Calculated properties

Q: What does DFT (r2SCAN) give for La3Co [Pnma]?
A: The density is 6.60 g/cm³, the energy above competing phases is 25 meV/atom, the cohesive energy is 4.15 eV/atom and the states at Fermi level is 0.94 per eV per atom.